Simulation summary

cubic Cu (Fm3̄m, No. 225), He interstitial at the (111) ISF by r2SCAN => Bader charge of He at the lowest-energy site in the fault -0.11 e, d_min(He–X) at the minimum-energy site in the fault, X = any neighbouring atom 1.779 angstrom, Bader charge of He far from the fault -0.11 e, He nearest-neighbour distance far from the fault plane 1.813 angstrom, relaxation volume at a bulk-like site far from the fault plane 10.8 Å^3
vitreous Ta₂O₅, one He atom, static geometry at the minimum-energy site of one simulation cell, centre 2.41 Å from the closest atom of the guest-free glass, closest contact He···O = 2.46 Å by r²SCAN+rVV10 (remark: a learned potential made the glass) => Bader atomic charge Q(He) -0.02 e, maximum atomic displacement of the glass 0.06 angstrom, E_strain (glass) 0.01 eV
vitreous HfAl₂O₅, one He atom, migration bottleneck of one amorphous cell, 4 Al and 4 O in the ring, nearest atom of the unperturbed glass 1.26 Å from the centre, shortest contact He···Al = 1.84 Å, at the saddle point by r²SCAN+rVV10 (remark: a learned potential made the glass; bonds of the glass change) => Bader atomic charge Q(He) -0.07 e, maximum atomic displacement of the glass 0.72 angstrom, E_strain (glass) 0.57 eV
vitreous ZrSiO₄, one He atom, static geometry at the minimum-energy site of one simulation cell, centre 2.71 Å from the closest atom of the guest-free glass, closest contact He···O = 2.72 Å by r²SCAN+rVV10 (remark: a learned potential made the glass) => Bader atomic charge Q(He) -0.02 e, maximum atomic displacement of the glass 0.02 angstrom, E_strain (glass) 0.00 eV
amorphous SiN:H containing 20 at.% hydrogen (modeled as Si₄₄N₆₂H₂₆), one He atom, static geometry at the minimum-energy site of one simulation cell, centre 2.11 Å from the closest atom of the guest-free glass, closest contact He···H = 2.13 Å by r²SCAN+rVV10 (remark: the glass is a bond-switching model) => Bader atomic charge Q(He) -0.02 e, maximum atomic displacement of the glass 0.11 angstrom, E_strain (glass) 0.00 eV
a-SiO₂ (normal density, bond-switching model), one He atom, static geometry at the minimum-energy site of one simulation cell, centre 3.21 Å from the closest atom of the guest-free glass, closest contact He···O = 3.21 Å by r²SCAN+rVV10 (remark: the glass is a bond-switching model) => Bader atomic charge Q(He) 0.00 e, maximum atomic displacement of the glass 0.02 angstrom, E_strain (glass) 0.00 eV
OSG (SiCOH) with two methyl groups per three Si atoms (modeled as Si₂₇C₁₈O₄₅H₅₄), one He atom, static geometry at the minimum-energy site of one simulation cell, centre 2.83 Å from the closest atom of the guest-free glass, closest contact He···H = 2.83 Å by r²SCAN+rVV10 (remark: the glass is a bond-switching model) => Bader atomic charge Q(He) -0.01 e, maximum atomic displacement of the glass 0.03 angstrom, E_strain (glass) 0.00 eV
amorphous organosilica (SiCOH) with a quarter of its siloxane linkages replaced by Si-CH₂-Si (represented by Si₃₂C₁₆O₄₈H₃₂), one He atom, static geometry at the minimum-energy site of one simulation cell, centre 3.18 Å from the closest atom of the guest-free glass, closest contact He···O = 3.17 Å by r²SCAN+rVV10 (remark: the glass is a bond-switching model) => Bader atomic charge Q(He) 0.00 e, maximum atomic displacement of the glass 0.02 angstrom, E_strain (glass) 0.00 eV